The (001) face of PbCl2-type thorium disulphide in #62 (8.6 Å film) was studied in PBE0, where its IP equals 7.74 eV.
hexagonal BaReO₃ in #194 was studied in DFT-PBEsol, where its volume per atom equals 14.7 Å³/atom.
Within HSE06@PBE, a thin film exposing the (110) face of InN (indium mononitride) (about 11 Å thick, with Ga for the outermost In) is found to have a calculated minimum direct band gap of 0.936 eV.
The (010) face of orthorhombic PdSn in #62 (6.0 Å film) was studied in DFT-PBE, where its surface formation energy equals 0.95 J m-2.